First-principles data

GGA-PBEsol predicts that the band of the scissor of NH2 bonded to Si (5 modes per cell) at the reacting site before the step N-H* + Hf(NMe2)4 → N-Hf(NMe2)3* + HNMe2 on β-Si₃N₄(0001) with 6.0 NH₂/nm² and 6.0 NH/nm² (in-plane cell area of 1.5 nm²) (remark: such values missed their lab check in r2SCAN+rVV10) has a harmonic vibrational frequency (intensity-weighted average) of 1444 1/cm.
HSE06 on r2SCAN geometries predicts that an In atom (neighbours O at 2.05, 2.15, 2.16, 2.17, 2.31 and 2.42 Å; nearest metal Zn at 3.13 Å; 4.06 Å from the defect) at an O vacancy (charge +1; the missing O was bonded to 3 Ga; nearest metals Ga at 1.8 Å, Ga at 1.8 Å, Ga at 2.4 Å, Ga at 3.3 Å and Zn at 3.4 Å) in amorphous multicomponent oxide with In, Ga and Zn cations in a mole ratio of 1:2:1 (remark: a learned potential made the glass; this form is never the stable one in HSE06) has a s-orbital spin population in the atom's PAW sphere of 0.001 electrons, a p component of the local spin magnetization in the PAW sphere of 0.000 electrons and a local d spin magnetization in the PAW sphere of 0.000 electrons.
B2GP-PLYP-D3(BJ)//ωB97X-D3(BJ) gives the gas-phase dissociative ionization e⁻ + SiCl2(NCMe) → SiCl(NCMe)⁺ + Cl + 2 e⁻ (NCMe: acetonitrile) (remark: not checked against measurements) a 0 K thermochemical threshold energy of 10.09 eV.
r2SCAN + Boltzmann transport with a constant mean free path gives Na₅Sn₂ (R3̄m) (r²SCAN geometry) (remark: this method missed its lab check) an apparent carrier concentration from the magnitude of the mean Hall coefficient at 295 K of 0.845 ×10²² cm⁻³ and a Hall mobility at 295 K normalized to a 1 nm mean free path of 2.09 cm²/Vs.